Simulation summary

With rev-vdW-DF2, we obtain for Rb3RhCl2F4 in C2/m (remark: doubtful: it includes the strain energy of another functional's geometry) an energy of mixing from Rb3RhCl6 and Rb3RhF6 in the P-3m1 structure of 0.214 meV/atom.